Calculated properties

- the reaction Ir(cod)(Cp)* → Ir(cyclo[CCHCHCHCH])(cod)* + H* on Ir(211) precovered with 7.7 O per nm², 1.82 nm² cell, cod: 1,5-cyclooctadiene: harmonic transition-state theory on optB88-vdW//rev-vdW-DF2 (remark: the same calculation in rev-vdW-DF2 missed its lab check on clean surfaces' barriers; the barrier may be too low, as DFT didn't follow the whole path; may be too fast, as any rise to the separated fragments isn't counted) log10 kf(200 °C) in s⁻¹ 6.5, log10 kf(300 °C) in s⁻¹ 7.6, log10 kf(400 °C) in s⁻¹ 8.3
- the reaction Ru(hfac)2(CO)2* → Ru(CF3C(O)CC(CF3)O)(hfac)(CO)2* + H* on Ru(0001) precovered with 5.0 O per nm², 1.59 nm² cell, hfac: hexafluoroacetylacetonate: harmonic transition-state theory on RPBE//rev-vdW-DF2 (remark: the barrier may be too high, as the path starts above the reactants' lowest state; may be too fast, as any rise to the separated fragments isn't counted; the reactant is unbound in this method, so this means little) log10 kf(200 °C) in s⁻¹ -11.5, log10 kf(300 °C) in s⁻¹ -7.4, log10 kf(400 °C) in s⁻¹ -4.4